Calculated properties

Within DFT-PBE, the (110) face of rocksalt HNi (5.3-Å-thick slab) is found to have a surface energy σ of 1.5 J/m^2.
Within DFT-HSE06, rutile GeO2 (space group P42/mnm) (under -2% of biaxial strain in the (001) plane) is found to have a calculated largest spacing between adjacent energy levels near the Fermi level of 3.281 eV and a calculated HOMO-LUMO energy gap ΔEHL of 3.281 eV. When unstrained GeO2 (rutile, P42/mnm) is measured, the band gap is 4.68 eV.
cubic In5Ta3 (space group Im-3m, no. 229) was studied in DFT-PBEsol, where its formation enthalpy equals 0.4 eV/atom.
monoclinic ordered Ge0.5Si0.5O2 (space group P2_1, no. 4) was studied in HSE06@PBE, where its calculated largest spacing between adjacent energy levels near the Fermi level equals 6.103 eV and its calculated HOMO-LUMO energy gap ΔEHL equals 6.103 eV.
The (11-20) surface of O3-NaCoO2 (space group R-3m) (8.7 Å film) was studied in DFT-r2SCAN, where its E_vac − E_CBM equals 3.1 eV.
Within DFT (LDA), Ni7Au (space group Fm-3m) is found to have a D(E) averaged from about 0.4 eV below to about 0.4 eV above EF of 1.576 states/eV per atom, a spin polarisation near the Fermi level of -58.55 % and a largest local spin magnetic moment μ_spin of 0.641 μ_B.
A sheet of Sb2S3 (space group R-3m) (2 layers) was studied in PBE+D3(BJ), where its E_vac − E_CBM equals 5.1 eV.
The (11-20) face of trigonal Al3NiPd (space group P3m1, no. 156) (6.1-Å-thick slab) was studied in DFT (LDA), where its average nearest-neighbor distance ⟨dNN⟩ equals 2.428 Å, its vertical distance between the film's topmost and bottommost nuclei equals 4.157 Å and its min. internuclear distance equals 2.347 Å.
Ge(Sn) in α-Sn (1-in-32 replacement) was studied in DFT-PBE (remark: doubtful), where its substitution energy E_sub equals 0.2 eV.
The (11-20) face of trigonal ordered Cd0.5Hg0.5S0.5Te0.5 (space group P3m1, no. 156) (6.6-Å-thick slab) was studied in DFT-HSE06, where its calculated electronic band gap equals 2.2 eV.
A sheet of W2MoS5Se (space group Cm) (1 layer) was studied in DFT-PBE (remark: doubtful), where its E_vac − E_CBM equals 4.0 eV.
Within DFT-PBEsol, monoclinic Al3Ni (space group C2/m, no. 12) is found to have a lattice parameter a of 8.859 Å, a b lattice parameter of 2.797 Å, a cell length c of 4.600 Å, a crystallographic density Dx of 4.163 g/cm3, an average nearest-neighbor distance ⟨dNN⟩ of 2.564 Å and a conventional unit-cell parameter β of 102.2 deg. In experiments on Al3Ni (Pnma), the density is 4 g/cm³.
Within DFT-PBEsol, S(N) (next to 4 Hf and 2 Zr) in cubic ordered Hf0.75Zr0.25N (space group Pm-3m, no. 221) (1-in-16 replacement) (remark: doubtful) is found to have a substitution energy E_sub of 2.9 eV.
Within DFT-PBEsol, the (001) face of scheelite-type CrO4Y (5.6-Å-thick slab) is found to have a work function of 4.9 eV.
Within DFT-PBE, Pt4SiGe3 (space group Pm) is found to have a crystallographic density Dx of 12.91 g/cm3, an average nearest-neighbor distance ⟨dNN⟩ of 2.490 Å, a lattice parameter a of 5.802 Å, a b lattice parameter of 3.697 Å, a cell length c of 6.155 Å and a conventional unit-cell parameter β of 90.17 deg.
Within WC, Sb(Pb) in A15 Nb3Pb (1-in-8 replacement) is found to have a D(E) averaged from about 0.4 eV below to about 0.4 eV above EF of 1.145 states/eV per atom.
A neutral Ba vacancy in Ba2SrTi3O9 (space group Pmm2) (30-atom cell) was studied in DFT-PBE (remark: doubtful), where its total spin magnetic moment of the cell equals 0.496 μ_B and its largest local spin magnetic moment μ_spin equals 0.090 μ_B.
Within rev-vdW-DF2, hexagonal NbTe4W (space group P-6m2, no. 187) is found to have a lattice parameter a of 3.601 Å and a cell length c of 13.90 Å.
V(Ag)^0 in scheelite-type AgO4Re (pure-element reservoirs, 48-atom supercell) was studied in SevenNet-0 (machine-learned potential), where its defect formation energy equals 0.4 eV.
WMo3Te8 (space group Pm) was studied in PBE+D3(BJ), where its D(E) averaged from about 0.4 eV below to about 0.4 eV above EF equals 0.348 states/eV per atom.
The (010) surface of Na2Au2TeSe (space group Amm2) (9.3 Å film) was studied in DFT-PBEsol (remark: doubtful: it includes the strain energy of another functional's geometry), where its surface energy σ equals 0.1 J/m^2.
Within DFT-PBEsol, tetragonal ordered Hf0.5Ti0.5N (space group P4/mmm, no. 123) is found to have a V/N of 10 Å3/atom.
Within DFT-PBEsol, monoclinic Si6TaVZr (space group P2, no. 3) is found to have a formation enthalpy of -0.6 eV/atom.
Within DFT-PBE, orthorhombic ordered Hf0.5Zr0.5Ge (space group Pmmn, no. 59) is found to have a D(E) averaged from about 0.2 eV below to about 0.2 eV above EF of 0.392 states/eV per atom.
V(Zr)^0 in monoclinic ordered Zr0.5Ti0.5Si (space group P2_1/m, no. 11) (pure-element reservoirs, 32-atom supercell) was studied in DFT-PBEsol, where its defect formation energy equals 3.9 eV.
Within r2SCAN+rVV10, the (110) face of Mo (4.5-Å-thick slab) is found to have a D(E) averaged from about 0.2 eV below to about 0.2 eV above EF of 0.975 states/eV per atom.
Within DFT-PBE, orthorhombic C3HfV2 (space group Immm, no. 71) is found to have a calculated electronic band gap of 0.0 eV.
Within DFT-PBE, orthorhombic GeHfO4 (space group Cmmm, no. 65) is found to have a calculated min. direct gap of 1.500 eV.
Within DFT-PBEsol, Cu3Sn (space group P63/mmc) is found to have a formation enthalpy of 0.0 eV/atom. Measurements on Cu3Sn (ε) find a formation enthalpy of -33 kJ/mol (298 K).
Within DFT (LDA), Al substituting for Zn (site 1 of 2) in Mg2ZnO3 (space group P3m1) (1 in 6) is found to have a lattice parameter a of 3.235 Å, a cell length c of 15.22 Å, a mean dopant–neighbour distance over the 4 closest atoms of 1.792 Å and a per-atom volume change ΔV/V0 of 0.187 %.
Within DFT-PBEsol, the (001) surface of CoWP (space group Pnma) (6.7 Å film) is found to have a D(E) averaged from about 0.2 eV below to about 0.2 eV above EF of 0.703 states/eV per atom.
Within HSE06@PBE, a neutral In-on-Al antisite in In3AlO6 (space group R3) (40-atom cell) is found to have a calculated largest spacing between adjacent energy levels near the Fermi level of 3.061 eV and a calculated HOMO-LUMO energy gap ΔEHL of 3.061 eV.